Calculated properties

According to ωB97M-V/SMD//B3LYP-D4, SiF3–OSiF3 + H2O (aqueous Si–O cleavage, SiO2 cluster model) (3 additional explicit water molecules, pure water, associative mechanism) (remark: this method missed its lab check) has a G_rel of the product complex (25 °C, reference: infinitely separated reactants) of -6.9 kJ/mol.
At the r²SCAN-D4/SMD//B3LYP-D4 level, HF2⁻-induced rupture of the Ge–Ge bond in the model germanium cluster GeH(OH)2-GeH3 in water with NH4⁺ present (microsolvated by 3 additional H2O, c(preassociated etchant) = 1 mol/L, associative path) (remark: this method missed its lab check) shows a G_rel of the product complex (25 °C, reference: infinitely separated reactants) of -8.9 kJ/mol.